Simulation summary

When the elementary step SiH<sub>3</sub>N(CH<sub>3</sub>)<sub>2</sub>* → SiH<sub>2</sub>N(CH<sub>3</sub>)<sub>2</sub>* + H* on the Si termination of NiSi<sub>2</sub>(111) at 15.6 nm⁻² Ni precoverage (in-plane cell area 1.15 nm²) is calculated with rev-vdW-DF2 (remark: this method missed its lab check on clean surfaces' barriers), the activation energy (E<sub>a</sub>) relative to the adsorbed reactant state is 0.54 eV and the TS energy vs. gas-phase reactant is -1.83 eV.
We ran optB88-vdW//rev-vdW-DF2 on the reaction Ru(Me-amd)2(CO)2* → Ru(Me-amd)2(CO)* + CO* on Al-terminated RuAl(100) precovered with 13.6 H per nm² (1.61 nm² cell, Me-amd: N,N'-dimethylacetamidinate) (remark: the same calculation in rev-vdW-DF2 missed its lab check on clean surfaces' barriers; the barrier may be far too high, as the path may not begin at the reactant's lowest pose; the saddle is mainly another motion than the bond's breaking) and found that its activation energy (E<sub>a</sub>) relative to the adsorbed reactant state is 1.59 eV, its TS energy vs. gas-phase reactant is -2.21 eV and its change in transition-state energy from the clean surface, with both energies relative to the gas is -0.77 eV.